Calculations on the (010) surface of AuZn5 (P21/m) (12.0 Å film) with PBEsol (remark: doubtful) yield a density of states N(E) averaged over approximately E_F ± 0.2 eV of 0.270 states/eV per atom.
Calculations on Ta2WVS8 (Pmm2) with r2SCAN+D3(BJ)-ATM yield a density of states N(E) averaged over approximately E_F ± 0.4 eV of 0.292 states/eV per atom and a maximum spin magnetic moment on a single atom of 1.303 μB.
Calculations on CaO₁₀V₄ (Pm, monoclinic) with BEEF-vdW yield a density of states N(E) averaged over approximately E_F ± 0.4 eV of 0.220 states/eV per atom, a spin polarization near E_F of 31.29 % and a maximum spin magnetic moment on a single atom of 0.689 μB.
Calculations on a neutral Au vacancy defect (11-fold site) in Au₇Cu₂ (P6̄2m, hexagonal) (27-atom host supercell) with HSE06 (remark: doubtful) yield a density of states N(E) averaged over approximately E_F ± 0.4 eV of 0.264 states/eV per atom.
Calculations on SeTi (P6̄m2, hexagonal) with optB88-vdW yield a density of states N(E) averaged over approximately E_F ± 0.4 eV of 0.426 states/eV per atom.
Calculations on Te-site Se in ISiTe (C2/m, monoclinic) (16.7% Se-doped) with DD-r2SCANH yield a calculated largest energy gap near the Fermi level of 2.218 eV and a calculated energy separation between the highest filled and lowest empty states of 2.218 eV.
Calculations on S-site Sb (site 5 of 10) in Mo₂NbS₁₀Ta₂ (P1, triclinic) (1 out of 20) with SOGGA yield a density of states N(E) averaged over approximately E_F ± 0.4 eV of 0.424 states/eV per atom.
With PBEsol, we obtain for neutral antisite Au on the Ga sublattice (site 1 of 3) in AuGa₃Ni₄ (P4/mmm, tetragonal) (32-atom host supercell) a density of states N(E) averaged over approximately E_F ± 0.4 eV of 0.485 states/eV per atom.
With r2SCAN+rVV10, we obtain for a neutral Ag vacancy (site 3 of 3) in Ca2Ag4ZnAl3 (P-4m2) (30-atom cell, from the pure elements) an E_form of 0.97 eV.
Calculations on a (110)-oriented surface of CuMgRhSn (F4̄3m, cubic) (11.1 Å thick) with LDA yield a density of states N(E) averaged over approximately E_F ± 0.2 eV of 0.446 states/eV per atom.
With optPBE-vdW, we obtain for Cl₆CrLa (Fm3̄m, cubic) a m_h* (harmonic average over directions) of 3.244 m_0 and a maximum spin magnetic moment on a single atom of 2.797 μB.
With PET-OMat-S+D3(BJ) (machine-learned potential), we obtain for Si-site Cu in orthorhombic Se₂Si (Ibam, orthorhombic) (1 out of 12) an energy of substitution of 2.79 eV.
Calculations on NTiZr₂ (Immm, orthorhombic) with HSE06 (remark: doubtful: it includes the strain energy of another functional's geometry) yield a formation energy per atom of -1.03 eV atom⁻¹.
With r2SCAN, we obtain for ordered Mg₀.₅Cd₀.₅S (Cm, monoclinic) a bulk modulus B of 60 GPa.
Calculations on Zr5CdPb3 (P63/mcm) with PET-MAD-S 1.6 (machine-learned potential) yield a mean atomic volume of 22.8 A^3/atom.
Calculations on a two-dimensional structure of HfNb₂Se₆ (C2/m, monoclinic) (N = 2 layers) with r2SCAN+D3(BJ) yield a density of states N(E) averaged over approximately E_F ± 0.2 eV of 0.551 states/eV per atom.
Calculations on a neutral Ga vacancy (site 3 of 6) in Ga6AlSb7 (P1) (28-atom cell, from the pure elements) with PET-OMat-S+D3(BJ) (machine-learned potential) yield an E_form of 1.87 eV.
Calculations on a (100)-oriented surface of LuO₃Sc (Pnma, orthorhombic) (8.4 Å thick) with HSE06 yield an E_surf of 1.42 J/m².
With HSE06, we obtain for Si-site Ga (6-fold site) in C₂MoSiTi₂ (P3m1, trigonal) (1 out of 8) a density of states N(E) averaged over approximately E_F ± 0.4 eV of 0.291 states/eV per atom.
Calculations on the (0001) surface of trigonal Na3InCl6 (P-31c) (12.4 Å film) with LDA yield a calculated lowest direct bandgap of 3.688 eV.
With MS0, we obtain for Sc₄Si₃ (I4̄3d, cubic) a density of states N(E) averaged over approximately E_F ± 0.4 eV of 0.441 states/eV per atom.
With HSE06, we obtain for Pt-site Nb (site 3 of 3) in tetragonal AlPt₃ (P4/mbm, tetragonal) (1 out of 24) a density of states N(E) averaged over approximately E_F ± 0.4 eV of 0.334 states/eV per atom.
Calculations on AgIn₂MnS₄ (I4̄2m, tetragonal) with vdW-DF2 yield a density of states N(E) averaged over approximately E_F ± 0.4 eV of 0.300 states/eV per atom, a spin polarization near E_F of -59.58 % and a maximum spin magnetic moment on a single atom of 4.046 μB.
Calculations on C substituting for N (next to 4 Ga) in Ga3AlN2P2 (R3m) (25% C) with HISS yield a density of states N(E) averaged over approximately E_F ± 0.4 eV of 0.114 states/eV per atom.
In the lab, CsK2Sb (cubic, Fm-3m) shows a band gap of 1.0 eV (p-type photocathode). With HSE06, we obtain for Sb-site As in cubic CsK₂Sb (1 out of 8) a calculated largest energy gap near the Fermi level of 1.541 eV and a calculated energy separation between the highest filled and lowest empty states of 1.541 eV.
With r2SCAN+D3(BJ), we obtain for ordered ZrS₁.₅Se₀.₅ (Pmn2₁, orthorhombic) an electron band mass of 0.73 m_0.
With r2SCAN+SOC, we obtain for the (100) surface of Ta3V2C5 (C2/m) (4.4 Å film) (remark: doubtful: it includes the strain energy of another functional's geometry) an E_surf of 3.66 J/m².
With PBEsol, we obtain for La-site Y in LaScZn₂ (P4/mmm, tetragonal) (1 out of 8) a density of states N(E) averaged over approximately E_F ± 0.4 eV of 0.918 states/eV per atom.
With MACE-MPA-0 (machine-learned potential), we obtain for ScNi2Pt3 (Cmmm) a bulk modulus B of 175 GPa.
With MACE-MPA-0 (machine-learned potential), we obtain for a (110)-oriented surface of CsLiO₄Se (F4̄3m, cubic) (11.5 Å thick) an E_surf of 0.30 J/m².
With HSE06, we obtain for the (110) surface of Ca3PbH2 (Cmcm) (13.9 Å film) (remark: doubtful: it includes the strain energy of another functional's geometry) an E_surf of 0.85 J/m².
With rVV10, we obtain for Se-site Te in BiLa₃Se₂ (P3̄m1, trigonal) (1 out of 8) (remark: doubtful: it includes the strain energy of another functional's geometry) an energy of substitution of 0.86 eV.